Computed values

According to B2GP-PLYP-D3(BJ)//ωB97X-D3(BJ), gaseous CoF4⁺ (septet, cation of: cobalt tetrafluoride) (remark: the quintet is spin-contaminated, so the true gap may differ much; a ground state's spin is unsure) has an electronic energy of the quintet relative to the septet of -0.93 eV.